Calculated properties

cubic MgZn₃Se₄ in P4̄3m, No. 215, substitutional nickel on the zinc site (Ni_Zn), an ordered alloy
functional: r²SCAN
d_min(Ni–Se), q = +1: 2.37 Å
Ni dopant offset from the lattice site at q = +1: 0.01 Å
d_min(Ni–Se), q = 0: 2.41 Å
Ni dopant offset from the lattice site at q = 0: 0.13 Å
d_min(Ni–Se), q = -1: 2.41 Å
Ni dopant offset from the lattice site at q = -1: 0.01 Å